Calculated properties

AgAuCu4I4Br4 (Imm2); r²SCAN; calculated band gap 0.00 eV